Compound, Space group, Case, Method, Work function φ [eV], measured
C11b NbSi2(100) surface, I4/mmm, 8.2 Å thick layer, PBE, 4.5, NbSi2 (P6222): work function 4.19 eV (298 K)
Co1 Cu1 Ni1, -, "thin film exposing the (100) face, ~12 Å slab cut parallel to {0001} of the hexagonal parent structure, with Ru occupying the outermost Co sites", r2SCAN, 5.4, -